Computed values

Calculations on Hf2Ti2N (space group No. 65) with r²SCAN yield a mean nearest-neighbor distance d_NN(Hf) of 2.231 Å.